First-principles data

According to PET-OMat-S (machine-learned potential), Ge3N4 in P31c (-1% biaxial strain in the (0001) plane) has a total energy per atom referenced to zero strain of 2.728 meV per atom and a mean in-plane stress σ∥ (positive = tensile) of -3.436 GPa. At the GFN1-xTB (tight binding) level, InAlP2 in P-4m2 (-1% biaxial strain in the (001) plane) shows a total energy per atom referenced to zero strain of 1.198 meV per atom and a mean in-plane stress σ∥ (positive = tensile) of -0.819 GPa. According to Stillinger-Weber (force field), ordered ZnS0.5Se0.5 in No. 156 (-1.5% [11-20] uniaxial strain) has a total energy per atom referenced to zero strain of 1.335 meV per atom and a uniaxial stress (tension positive) of -1.369 GPa. At the LDA level, ordered Hg0.5Zn0.5Se in No. 160 (+0.8% equibiaxial strain in (11-20)) shows a total energy per atom referenced to zero strain of 0.885 meV per atom and a mean in-plane stress σ∥ (positive = tensile) of 0.783 GPa. At the MACE-MPA-0 (machine-learned potential) level, Cs2HgS2 in No. 55 (+2.4% equibiaxial strain in (010)) shows a total energy per atom referenced to zero strain of 2.838 meV per atom and a mean in-plane stress σ∥ (positive = tensile) of 0.465 GPa. At the MACE-MPA-0 (machine-learned potential) level, InCu7O4 in C2/m (+1.5% biaxial strain in the (001) plane) shows a total energy per atom referenced to zero strain of 0.896 meV per atom and a mean in-plane stress σ∥ (positive = tensile) of 0.656 GPa. At the PET-MAD-S 1.6 (machine-learned potential) level, a free-standing 2D crystal of ZrSnSe4 (strained +0.8% along both in-plane axes) shows a total energy per atom referenced to zero strain of 1.281 meV per atom and a mean in-plane 2D stress (positive = tensile) of 0.595 N/m. According to PBE, RhPtPb4 in Cmme (-1% uniaxial strain along [100]) has a total energy per atom referenced to zero strain of 0.626 meV per atom and a uniaxial stress (tension positive) of -0.849 GPa. According to PBE, PbSb2O6-type SrSb2O6 (-1.2% equibiaxial strain in (0001)) has a total energy per atom referenced to zero strain of 3.902 meV per atom and a mean in-plane stress σ∥ (positive = tensile) of -3.287 GPa. At the PET-OMat-S (machine-learned potential) level, fluorite-type CoSi2 in Fm-3m (-2% biaxial strain in the (001) plane) shows a total energy per atom referenced to zero strain of 8.617 meV per atom and a mean in-plane stress σ∥ (positive = tensile) of -4.884 GPa. According to PBE, W2ReO9 in Cmmm (+1.5% uniaxial strain along [100]) has a total energy per atom referenced to zero strain of 2.032 meV per atom and a uniaxial stress (tension positive) of 3.314 GPa. According to GFN1-xTB (tight binding), a free-standing 2D crystal of TiSSe (strained +1.2% along both in-plane axes) has a total energy per atom referenced to zero strain of 1.283 meV per atom and a mean in-plane 2D stress (positive = tensile) of 0.552 N/m. At the PBE level, ZrO2 in P42/nmc (+1% uniaxial strain along [001]) shows a total energy per atom referenced to zero strain of 0.750 meV per atom and a uniaxial stress (tension positive) of 2.302 GPa. According to PBE, ordered Hf0.75Zr0.25O2 in No. 115 (-3% equibiaxial strain in (001)) has a total energy per atom referenced to zero strain of 38.07 meV per atom and a mean in-plane stress σ∥ (positive = tensile) of -18.39 GPa. According to PET-MAD-S 1.6 (machine-learned potential), scheelite-type SrMoO4 in No. 88 (+2% [001] uniaxial strain) has a total energy per atom referenced to zero strain of 1.368 meV per atom and a uniaxial stress (tension positive) of 1.543 GPa. At the LDA level, ordered Cd0.25Zn0.75S0.5Te0.5 in No. 115 (+0.8% equibiaxial strain in (001)) shows a total energy per atom referenced to zero strain of 0.615 meV per atom and a mean in-plane stress σ∥ (positive = tensile) of 0.503 GPa. According to Stillinger-Weber (force field), a free-standing 2D crystal of ordered MoS0.5Se1.5 (+3% uniaxial strain along the shortest lattice vector, other dimensions fixed) has a total energy per atom referenced to zero strain of 8.669 meV per atom and a uniaxial stress (tension positive) of 2.929 N/m. According to PET-OMat-S (machine-learned potential), ordered ZnS0.6Te0.4 in No. 5 (+2% [010] uniaxial strain) has a total energy per atom referenced to zero strain of 1.451 meV per atom and a uniaxial stress (tension positive) of 0.996 GPa. According to PET-OMat-S (machine-learned potential), TiNbN2 in No. 10 (+0.8% equibiaxial strain in (001)) has a total energy per atom referenced to zero strain of 1.485 meV per atom and a mean in-plane stress σ∥ (positive = tensile) of 2.871 GPa. According to MACE-MPA-0 (machine-learned potential), TiAl in No. 187 ((0001)-plane biaxial strain: -3%, cell clamped out of plane) has a total energy per atom referenced to zero strain of 24.62 meV per atom and a mean in-plane stress σ∥ (positive = tensile) of -8.678 GPa. At the PBE+D3(BJ) level, LaLuO3 in No. 156 (-0.8% [0001] uniaxial strain) shows a total energy per atom referenced to zero strain of 0.323 meV per atom and a uniaxial stress (tension positive) of -0.895 GPa. At the PBEsol level, InSb-I ((111)-plane biaxial strain: +2%, cell clamped out of plane) shows a total energy per atom referenced to zero strain of 7.463 meV per atom and a mean in-plane stress σ∥ (positive = tensile) of 1.883 GPa. At the PBE+D4 level, CaCdAsI in Pmm2 (+3% uniaxial strain along [001], other dimensions held) shows a total energy per atom referenced to zero strain of 2.727 meV per atom and a uniaxial stress (tension positive) of 0.751 GPa. At the PBE level, tetragonal BaTiO3 in No. 99 (+1% strain along the [100] axis, no transverse cell relaxation) shows a total energy per atom referenced to zero strain of 0.966 meV per atom and a uniaxial stress (tension positive) of 2.460 GPa. According to WC, ordered Sc0.5Al0.5N in No. 123 (-2% equibiaxial strain in (001)) has a total energy per atom referenced to zero strain of 12.64 meV per atom and a mean in-plane stress σ∥ (positive = tensile) of -10.41 GPa. According to PET-MAD-S 1.6 (machine-learned potential), ordered Sn0.5Si0.5O2 in No. 65 (-1.5% equibiaxial strain in (001)) has a total energy per atom referenced to zero strain of 6.445 meV per atom and a mean in-plane stress σ∥ (positive = tensile) of -7.143 GPa. At the PBE+D3(BJ) level, Ga4SeS3 in P3m1 (+3.6% biaxial strain in the (0001) plane, other dimensions held) (remark: doubtful) shows a total energy per atom referenced to zero strain of 21.17 meV per atom. At the PET-OMat-S (machine-learned potential) level, Fe4Co2PtNi in No. 12 ((001)-plane biaxial strain: +2%, cell clamped out of plane) shows a total energy per atom referenced to zero strain of 11.07 meV per atom and a mean in-plane stress σ∥ (positive = tensile) of 7.033 GPa. According to SevenNet-l3i5 (machine-learned potential), Sn2Si3C2Ge3 in R3m (+1.2% biaxial strain in the (0001) plane) (remark: doubtful: it relaxed to a cell whose proportions differ from the given one's by over 8%) has a total energy per atom referenced to zero strain of 0.681 meV per atom and a mean in-plane stress σ∥ (positive = tensile) of 0.477 GPa. According to r2SCAN, TaVP2 in No. 5 (+0.5% equibiaxial strain in (001)) has a total energy per atom referenced to zero strain of 0.940 meV per atom and a mean in-plane stress σ∥ (positive = tensile) of 2.162 GPa. According to PBEsol, CdHgTe2 in P3m1 (-0.5% uniaxial strain along [11-20]) has a total energy per atom referenced to zero strain of 0.087 meV per atom and a uniaxial stress (tension positive) of -0.172 GPa. According to PBEsol, Rb2PbO3 in No. 63 (+0.8% [100] uniaxial strain) has a total energy per atom referenced to zero strain of 0.167 meV per atom and a uniaxial stress (tension positive) of 0.456 GPa.